## AlCu5Co (No. 107), (100) surface plane, 3.9 Å thick layer
DFT-PBEsol results
surface energy: 1.90 J/m2

## NbZr5C5 (No. 12), (100) surface plane, 4.9 Å thick layer
r2SCAN+SOC results
remark: doubtful: it includes the strain energy of another functional's geometry
surface energy: 3.74 J/m2

## MgAg2SiS4 (I-42m), (100) surface, 13.7 Å film
r2SCAN+D3(BJ) results
surface energy: 1.00 J/m2

## hexagonal MgB2, (10-11) surface plane, 12.7 Å thick layer
DFT-HSE06 results
remark: doubtful: it includes the strain energy of another functional's geometry
surface energy: 1.88 J/m2